DFT results

According to DFT-r2SCAN, an In atom (bonded to 5 O at 2.05 to 2.33 Å) in amorphous InGaZnO₄ generated with a cooling rate of 3 K/ps (defect-free, quenched sample 2) (remark: such values missed their lab check, which had only other elements; a learned potential made the glass) has a QCC C_Q for In-115 of -183 MHz and an electric-field-gradient (EFG) asymmetry η of 0.85.

At the DFT-r2SCAN level, an In atom (bonded to 5 O; 3.00 Å from the defect) at an O vacancy holding one H (charge -1; as H on metal; the missing O was bonded to 4 In; nearest metals Ga at 1.7 Å, In at 1.7 Å, In at 1.8 Å, In at 3.2 Å and Zn at 3.6 Å) in non-crystalline In–Ga–Zn oxide with [In]:[Ga]:[Zn] = 4:1:1 (remark: such values missed their lab check, which had only other elements; a learned potential made the glass; it may ionize in a larger cell; metals trap two of the electrons, and in HSE06 such forms are almost never as stable as charge +1; the sign means little, as η is near 1) shows a QCC C_Q for In-115 of -380 MHz and an electric-field-gradient (EFG) asymmetry η of 0.97.

At the DFT-r2SCAN level, an In atom (bonded to 5 O and 1 H; to 6 O without the defect; 2.39 Å from the defect) at an O vacancy holding one H (charge +1; as H on metal; the missing O was bonded to 2 In and 1 Ga; nearest metals Ga at 2.0 Å, In at 2.4 Å, In at 2.7 Å, In at 3.1 Å and In at 3.3 Å) in non-crystalline In–Ga–Zn oxide with [In]:[Ga]:[Zn] = 10:1:1 (remark: such values missed their lab check, which had only other elements; a learned potential made the glass; the sign means little, as η is near 1) shows a QCC C_Q for In-115 of 243 MHz and an electric-field-gradient (EFG) asymmetry η of 0.91.

According to DFT-r2SCAN, an In atom (bonded to 5 O; 3.26 Å from the defect) at an O vacancy holding two H (charge +2; as one H on metal and a hydroxyl; the missing O was bonded to 4 In; nearest metals In at 2.1 Å, In at 2.3 Å, In at 2.6 Å, In at 2.6 Å and In at 3.3 Å) in non-crystalline In–Ga–Zn oxide with [In]:[Ga]:[Zn] = 4:2:3 (remark: such values missed their lab check, which had only other elements; a learned potential made the glass) has a QCC C_Q for In-115 of -124 MHz and an electric-field-gradient (EFG) asymmetry η of 0.77.

According to DFT-r2SCAN, an In atom (bonded to 6 O; to 5 O without the defect; 3.35 Å from the defect) at an O vacancy holding one H (charge +1; as H on metal; the missing O was bonded to 2 In and 1 Zn; nearest metals In at 1.8 Å, Zn at 1.9 Å, In at 2.1 Å, In at 3.3 Å and Zn at 3.4 Å) in amorphous In-Ga-Zn oxide (In:Ga:Zn = 3:1:1) (remark: such values missed their lab check, which had only other elements; a learned potential made the glass; includes a lasting rearrangement of the glass; the sign means little, as η is near 1) has a QCC C_Q for In-115 of 183 MHz and an electric-field-gradient (EFG) asymmetry η of 0.97.

At the LAK on r2SCAN geometries level, an In atom (with a share of the trapped electrons; neighbours O at 2.12, 2.13, 2.25, 2.40 and 2.57 Å; nearest metal Zn at 2.68 Å; 3.93 Å from the defect) at interstitial H (charge -1; as a hydroxyl; nearest metals Zn at 2.4 Å, In at 2.4 Å, In at 2.8 Å, Zn at 3.0 Å and In at 3.0 Å) in amorphous InZnO_x (In/Zn = 1/2) (remark: such values missed their lab check, which had only other elements; a learned potential made the glass; it may ionize in a larger cell; metals trap two of the electrons, and in HSE06 such forms are almost never as stable as charge +1; the sign means little, as η is near 1) shows a QCC C_Q for In-115 of -227 MHz and an electric-field-gradient (EFG) asymmetry η of 0.90.

According to HSE06 on r2SCAN geometries, an In atom (bonded to 5 O; 3.42 Å from the defect) at an O vacancy holding one H (charge +1; as H on metal; the missing O was bonded to 4 In; nearest metals In at 2.0 Å, In at 2.4 Å, In at 2.5 Å, In at 2.6 Å and In at 3.2 Å) in amorphous InGaO_x (In/Ga = 3/1) (remark: such values missed their lab check, which had only other elements; a learned potential made the glass) has a QCC C_Q for In-115 of 293 MHz.

According to DFT-r2SCAN, an In atom (bonded to 5 O; to 6 O without the defect; 2.39 Å from the defect) at an O vacancy (charge +2; the missing O was bonded to 2 In and 1 Ga; nearest metals In at 2.2 Å, In at 2.4 Å, Ga at 2.8 Å, Ga at 3.1 Å and Ga at 3.4 Å) in amorphous InGaO_x (In/Ga = 1/1) (remark: such values missed their lab check, which had only other elements; a learned potential made the glass; includes a lasting rearrangement of the glass) has a QCC C_Q for In-115 of -430 MHz and an electric-field-gradient (EFG) asymmetry η of 0.63.

At the DFT-r2SCAN level, an In atom (bonded to 6 O; 3.73 Å from the defect) at an O vacancy holding two H (charge 0; as two H on metals; the missing O was bonded to 2 In and 2 Zn; nearest metals In at 2.2 Å, In at 2.2 Å, Zn at 2.6 Å, Zn at 3.1 Å and In at 3.7 Å) in non-crystalline In–Ga–Zn oxide with [In]:[Ga]:[Zn] = 2:1:2 (remark: such values missed their lab check, which had only other elements; a learned potential made the glass) shows a QCC C_Q for In-115 of -348 MHz and an electric-field-gradient (EFG) asymmetry η of 0.79.

At the r2SCAN with semicore states level, an In atom (bonded to 6 O at 2.08 to 2.33 Å) in amorphous InZnO_x (In/Zn = 5/1) (defect-free, quenched sample 1) (remark: such values missed their lab check, which had only other elements; a learned potential made the glass) shows a QCC C_Q for In-115 of 199 MHz.

According to HSE06 on r2SCAN geometries, an In atom (bonded to 5 O at 2.10 to 2.20 Å) in non-crystalline In–Ga–Zn oxide with [In]:[Ga]:[Zn] = 2:1:3 (defect-free, quenched sample 2) (remark: such values missed their lab check, which had only other elements; a learned potential made the glass) has a QCC C_Q for In-115 of 251 MHz.

According to DFT-r2SCAN, an In atom (bonded to 6 O; 2.53 Å from the defect) at an O vacancy (charge +2; the missing O was bonded to 2 In and 2 Zn; nearest metals In at 2.0 Å, Zn at 2.4 Å, In at 2.5 Å, Zn at 3.2 Å and Zn at 3.3 Å) in amorphous In-Ga-Zn oxide (In:Ga:Zn = 1:1:2) (remark: such values missed their lab check, which had only other elements; a learned potential made the glass; includes a lasting rearrangement of the glass) has a QCC C_Q for In-115 of 238 MHz and an electric-field-gradient (EFG) asymmetry η of 0.51.

According to r2SCAN with semicore states, an In atom (bonded to 4 O at 2.03 to 2.08 Å) in amorphous In-Ga-Zn oxide (In:Ga:Zn = 2:2:1) (defect-free, quenched sample 6) (remark: such values missed their lab check, which had only other elements; a learned potential made the glass) has a QCC C_Q for In-115 of -252 MHz.

According to HSE06 on r2SCAN geometries, an In atom (bonded to 6 O; 3.89 Å from the defect) at interstitial H (charge +1; as a hydroxyl; nearest metals Ga at 2.3 Å, In at 2.5 Å, In at 2.5 Å, Ga at 2.7 Å and Ga at 2.9 Å) in amorphous InGaO_x (In/Ga = 1/2) (remark: such values missed their lab check, which had only other elements; a learned potential made the glass) has a QCC C_Q for In-115 of 128 MHz.

At the LAK on r2SCAN geometries level, an In atom (bonded to 5 O; 2.54 Å from the defect) at interstitial H (charge +1; as a hydroxyl; nearest metals Zn at 2.5 Å, In at 2.5 Å, Zn at 2.8 Å, In at 2.8 Å and Zn at 2.8 Å) in non-crystalline In–Ga–Zn oxide with [In]:[Ga]:[Zn] = 1:3:6 (remark: such values missed their lab check, which had only other elements; a learned potential made the glass) shows a QCC C_Q for In-115 of 232 MHz.

At the DFT-r2SCAN level, an In atom (neighbours O at 2.06, 2.14 and 2.17 Å; H at 1.78 and 2.20 Å; nearest metal In at 3.35 Å; 1.78 Å from the defect) at an O vacancy holding two H (charge 0; as two H on metals; the missing O was bonded to 4 In; nearest metals In at 2.0 Å, In at 2.1 Å, In at 2.9 Å, In at 3.2 Å and In at 3.6 Å) in amorphous In₂O₃ (remark: such values missed their lab check, which had only other elements; a learned potential made the glass; the structure isn't a minimum in HSE06) shows a QCC C_Q for In-115 of 209 MHz and an electric-field-gradient (EFG) asymmetry η of 0.68.

According to DFT-r2SCAN, an In atom (bonded to 5 O; 2.81 Å from the defect) at interstitial H (charge -1; as H on metal; nearest metals In at 1.9 Å, In at 1.9 Å, In at 2.5 Å, In at 2.8 Å and Zn at 3.3 Å) in non-crystalline In–Ga–Zn oxide with [In]:[Ga]:[Zn] = 5:1:3 (remark: such values missed their lab check, which had only other elements; a learned potential made the glass; usually not the lowest form at this charge; the sign means little, as η is near 1) has a QCC C_Q for In-115 of -143 MHz and an electric-field-gradient (EFG) asymmetry η of 0.94.

According to DFT-r2SCAN, an In atom (bonded to 6 O; 3.77 Å from the defect) at interstitial H (charge -1; as H on metal; nearest metals Zn at 1.6 Å, Ga at 1.8 Å, In at 3.1 Å, Ga at 3.2 Å and Ga at 3.2 Å) in non-crystalline In–Ga–Zn oxide with [In]:[Ga]:[Zn] = 1:2:1 (remark: such values missed their lab check, which had only other elements; a learned potential made the glass; usually not the lowest form at this charge) has a QCC C_Q for In-115 of 97 MHz and an electric-field-gradient (EFG) asymmetry η of 0.46.

At the DFT-r2SCAN level, an In atom (neighbours O at 2.02, 2.12, 2.13, 2.17 and 2.23 Å; nearest metal In at 3.22 Å; 2.8 Å from the defect) at interstitial H (charge +1; as a hydroxyl; nearest metals In at 2.6 Å, In at 2.6 Å, In at 2.7 Å, In at 2.8 Å and In at 2.8 Å) in amorphous InZnO_x (In/Zn = 1/1) (remark: such values missed their lab check, which had only other elements; a learned potential made the glass; includes a lasting rearrangement of the glass) shows a QCC C_Q for In-115 of -197 MHz and an electric-field-gradient (EFG) asymmetry η of 0.21.

At the DFT-r2SCAN level, an In atom (bonded to 5 O and 1 H; to 6 O without the defect; 1.81 Å from the defect) at an O vacancy holding one H (charge -1; as H on metal; the missing O was bonded to 2 In, 1 Ga and 1 Zn; nearest metals Ga at 1.9 Å, Zn at 1.9 Å, In at 2.1 Å, In at 2.3 Å and In at 3.7 Å) in non-crystalline In–Ga–Zn oxide with [In]:[Ga]:[Zn] = 3:1:2 (remark: such values missed their lab check, which had only other elements; a learned potential made the glass; metals trap two of the electrons, and in HSE06 such forms are almost never as stable as charge +1) shows a QCC C_Q for In-115 of -201 MHz and an electric-field-gradient (EFG) asymmetry η of 0.79.

At the HSE06 on r2SCAN geometries level, an In atom (bonded to 4 O at 2.01 to 2.13 Å) in non-crystalline In–Ga–Zn oxide with [In]:[Ga]:[Zn] = 2:1:1 (defect-free, quenched sample 1) (remark: such values missed their lab check, which had only other elements; a learned potential made the glass) shows a QCC C_Q for In-115 of 221 MHz.

According to LAK on r2SCAN geometries, an In atom (bonded to 5 O at 2.05 to 2.40 Å) in non-crystalline In–Ga–Zn oxide with [In]:[Ga]:[Zn] = 3:2:1 (defect-free, quenched sample 1) (remark: such values missed their lab check, which had only other elements; a learned potential made the glass) has a QCC C_Q for In-115 of 187 MHz.

According to r2SCAN with semicore states, an In atom (bonded to 5 O at 2.03 to 2.18 Å) in non-crystalline In–Ga–Zn oxide with [In]:[Ga]:[Zn] = 5:1:6 (defect-free, quenched sample 4) (remark: such values missed their lab check, which had only other elements; a learned potential made the glass) has a QCC C_Q for In-115 of 127 MHz.

According to LAK on r2SCAN geometries, an In atom (bonded to 5 O at 2.10 to 2.31 Å) in non-crystalline In–Ga–Zn oxide with [In]:[Ga]:[Zn] = 1:1:4 (defect-free, quenched sample 3) (remark: such values missed their lab check, which had only other elements; a learned potential made the glass) has a QCC C_Q for In-115 of -122 MHz.